Boltzmann equation in r²SCAN, with Sr's mass set to 300 predicts that SrSm2O4 [Fd-3m] (temperature: 600, mass of: Sr, mass: 300.0) has a wave-like tunneling fraction of the lattice thermal conductivity at 600 K from the Boltzmann transport equation in r2SCAN with the mass of one element altered of 10.71 %, a 4-phonon to total scattering rate ratio τ_4ph⁻¹/τ_tot⁻¹ for heat-carrying modes with one element's mass rescaled (phonon BTE, r2SCAN, 600 K) of 6.7 %, a phonon MFP at 50% κ_L accumulation at 600 K from the r2SCAN BTE with the atomic mass of one element modified of 48.3 nm, a BTE-calculated LTC along the a axis at 600 K using r2SCAN with one element assigned a different mass of 4.78 W/mK, a b-axis lattice thermal conductivity at 600 K (BTE, r2SCAN) with the atomic mass of one element changed of 4.78 W/mK and a r²SCAN Boltzmann transport lattice thermal conductivity κ_lat along c at 600 K with an artificial mass for one element of 4.78 W/mK.
Boltzmann equation in r²SCAN predicts that tetragonal MgHfN2 [I4_1/amd, no. 141] has a max-to-min anisotropy ratio of the phonon thermal conductivity at 300 K from r²SCAN BTE calculations of 1.15, a lowest principal lattice thermal conductivity at 300 K from the phonon Boltzmann equation with r2SCAN force constants of 13.86 W/mK, a r2SCAN Boltzmann-equation mean phonon linewidth relative to frequency at 300 K of 1.65 % and an isotropic average of the lattice thermal conductivity tensor at 300 K (Boltzmann transport, r2SCAN meta-GGA) of 15.27 W/mK.
r²SCAN+rVV10 predicts that tetragonal HfBeBi [P4/nmm, no. 129] has a spin polarization of the current (negative for minority spin) of 0.00 %, an rms Fermi velocity of 5.55 10⁵ m/s, an ω_p,min over all directions of 4.31 eV, a resistivity–mean free path product of 14.7 10⁻¹⁶ Ω m², a ρ × λ (best axis) of 14.1 10⁻¹⁶ Ω m² and a highest ρλ among the transport axes of 16.2 10⁻¹⁶ Ω m².
r2SCAN predicts that tetragonal Li2HgSiTe4 [I-42m, no. 121] has a volume per atom of 31 Å³/atom.
r²SCAN+rVV10 gives tetragonal DySF [P4/nmm, no. 129] (remark: 4f moments left out) a net spin moment of 0.0 Bohr magnetons per atom.
r²SCAN+U predicts that monoclinic Sr3Fe2MoO9 [P2_1/c, no. 14] has a computed energy gap of 2.2 eV.
r2SCAN predicts that the (110) surface of cubic HoB6 [Pm-3m, no. 221] has a surface energy σ of 1.6 J/m².
r2SCAN gives monoclinic KPb4Se5 [C2/m, no. 12] a volume per atom of 30 Å³/atom.
Meep, on r²SCAN+U with the gap of HSE06 gives NiTeO3 [Pnma] (gap: HSE06, wavelength: 241, period: 100, width: 30, height: 150) an ER of the wire-grid polarizer (WGP) at 241 nm of 13.3 dB and a pass-axis transmittance of the wire grid at 241 nm of 54 %.
r2SCAN gives Ca2InPN4 [Pmn21] a volume per atom of 14 Å³/atom.
r2SCAN predicts that cubic AuCdSn [F-43m, no. 216] has a ΔE_f of -0.2 eV atom⁻¹.
r2SCAN predicts that tetragonal Ce5Si3 [I4/mcm, no. 140] has a volume per atom of 25 Å³/atom.
r²SCAN+U predicts that monoclinic KMn3O6 [C2/c, no. 15] (remark: the magnetic order is undecided) has a maximum local magnetic moment of 3.34 μ_B, a volume magnetization μ_0M of 0.82 T and a magnetic energy difference ΔE = E_other − E_FM (lowest-energy other order) of 0.0 meV per magnetic atom.
r²SCAN, from the Fermi surface gives delta-Pd2Al3 a mean plasma frequency of 5.89 eV.
r2SCAN predicts that orthorhombic MgSe2O5 [Pbcn, no. 60] (remark: without LO-TO splitting) has a highest phonon wavenumber at q = 0 (without LO–TO splitting) of 910 1/cm.
AMSET without the carriers' screening of phonons (r²SCAN's bands fitted to HSE06's, with spin-orbit coupling) predicts that orthorhombic Mg2GeSiN4 [Pmn2_1, no. 31] has a relative contribution of polar optical phonons to electron scattering in the pure crystal at 600 K of 85 %, an n-type power factor anisotropy at 600 K (AMSET, best-axis peak over worst-axis value at the same doping) of 1.8, a (S²σ)_max along the best-performing axis (n-type, T = 600 K, AMSET) of 4.1 μW/(cm K²), an electrical conductivity at an electron concentration of 10¹⁹ cm⁻³ and 600 K (AMSET) of 67 S/cm and a μ_n from AMSET at 600 K and 10¹⁹ electrons/cm³ of 42 cm²/(V s).